rhombohedral SrAg2Sn2Te4 (#166) by DFT-r2SCAN -> density 6.23 g/cm³, energy above competing phases 41 meV/atom, cohesive energy 3.14 eV/atom
orthorhombic CsRa2LuS4 (#65) by r²SCAN+rVV10 -> energy of formation -2.1 eV per atom
tetragonal LiAlCl4 (lithium aluminium chloride) (#82) by r²SCAN+rVV10 -> density 1.95 g/cm³, cohesive energy 3.72 eV/atom
LuScS3 (R3c) by DFT-r2SCAN -> electronic permittivity by r2SCAN 6.67
cubic Ca6BiAsN2 (#225) by DFT-r2SCAN -> volume 22 Å³ per atom
rhombohedral CsClF2 (#166) by DFT-HSE06 -> static permittivity 9
monoclinic Hg2PO3F (dimercury(I) monofluorophosphate) (#8) by r²SCAN+rVV10 -> lowest optical vibration at Γ 14 cm⁻¹, highest vibration at Γ, with the longitudinal shift 1219 cm⁻¹
ThIrSi (P63/mmc) by DFT-PBEsol -> volume 20 Å³ per atom
cubic LiZr2Pb (#225) by DFT-r2SCAN -> net moment 0.0 μB per atom
monoclinic Bi2Sn2Se5 (#12) by r²SCAN+rVV10 -> volume 30 Å³ per atom
Bi4SnTe7 (P-3m1) by r²SCAN+rVV10 -> net moment 0.0 μB per atom
monoclinic BaNdO(BO3) (#6) by DFT-r2SCAN -> density 5.53 g/cm³
orthorhombic KTlC4 (#71) by r²SCAN+rVV10 -> density 4.10 g/cm³, energy above competing phases 43 meV/atom, cohesive energy 5.72 eV/atom, states at Fermi level 0.30 per eV per atom
hexagonal BaRh3Ga2 (#191) by anisotropic Eliashberg theory in PBEsol -> superconducting temperature by anisotropic Eliashberg theory 1.0 K
Ta2Nb (P-3m1) by DFT-r2SCAN -> net moment 0.0 μB per atom
TlHgI (P4/nmm) by DFT-HSE06 -> computed band gap 2.2 eV
rhombohedral LiNbWO6 (#146) by r²SCAN+rVV10 -> energy of formation -2.6 eV per atom
triclinic Li6Zr4S11 (#2) by DFT-HSE06 -> computed band gap 1.8 eV
orthorhombic Sc3IrC4 (#71) by DFT-r2SCAN -> energy of formation -0.6 eV per atom
orthorhombic Sr2CaAg2O5 (#71) by r²SCAN+rVV10 -> width of the clear window above the lowest plasmon 0.45 eV, width of the hyperbolic range of photon energy 1.58 eV, chroma C* 13, lightness L* 50, redness a* -8, yellowness b* 10
hexagonal RbZrS2 (#194) by r²SCAN, from the Fermi surface -> mean plasma frequency 3.54 eV
triclinic Li2TiGeO5 (#1) by r²SCAN+rVV10 -> density 3.19 g/cm³, energy above competing phases 165 meV/atom, cohesive energy 5.36 eV/atom
orthorhombic Sr3PbS4 (#47) by DFT-r2SCAN -> mean electron mass 0.28 electron masses
orthorhombic Tl3AsO4 (thallous arsenate) (#44) by r²SCAN+rVV10 -> volume 19 Å³ per atom